Ti-doped tetragonal ZrO$_2$ (P42/nmc) with 6.25% of the cation sites substituted, clamped to the polar phase's (001) plane at -1% biaxial strain, in its own lowest orientation, one quasi-random Zr30Ti2O64 cell / r²SCAN+rVV10 / average transverse effective charge Z*$_T$ of Ti: 5.16 e / average transverse effective charge Z*$_T$ of Zr: 5.47 e / average transverse effective charge Z*$_T$ of O: -2.72 e